Crystal  Symmetry  expt.  Theory  B0 [GPa]
MoNb2AlC2  P3m1  -  PBEsol  222
Sr2CN2F2  P-3m1  -  SevenNet-l3i5 (machine-learned potential)  59
Ag2CuAl  Pmmm  -  PET-OMAD-S (machine-learned potential)  116
La3YS4  Cmmm  -  PBEsol  93
VGaO2  R-3m  -  PBEsol  100
Zn3V2O8  P-1  Zn3V2O8 (Cmce): bulk modulus = 120 GPa (298 K, X-ray diffraction)  HISS  77
HfTi2C2  R-3m  -  PBEsol  159
Ti2WC2Si  P3m1  -  PBEsol  226
SnSi2Ge3  Cm  -  PBEsol  70
Ti3Ir2NiAl3  P-62m  -  MACE-MPA-0 (machine-learned potential)  147
TiRh4  I4/mmm  -  PBEsol  254
TiP2O6F2  P-3  -  SevenNet-l3i5+D3(BJ) (machine-learned potential)  23
TiNbNi8Ga2  P-1  -  PET-OMat-S (machine-learned potential)  175
ordered GaP0.2As0.8  I-4  -  GFN1-xTB (tight binding)  59
Zn3AsCl3  Pm  -  PET-OMAD-S (machine-learned potential)  28
ordered Sr0.25Ca0.75S  Cmmm  -  PBEsol  59
Sn2Pb2CGe3  Pmm2  -  LDA  62
TiRhAg2  I4/mmm  -  MACE-MPA-0 (machine-learned potential)  139
CsTlK2I4  P2/m  -  LDA  17
Ba2ZrGeO6  Fm-3m  -  PET-OMAD-S (machine-learned potential)  162
NaAsTi2O6  C2/m  -  MACE-MPA-0 (machine-learned potential)  70
Ti5Ru4Al  P4/mmm  -  MACE-MPA-0 (machine-learned potential)  184
NbAuAl2  P4/mmm  -  HSE06  148
Rb4TlF5  I4  -  PET-MAD-S 1.6 (machine-learned potential)  30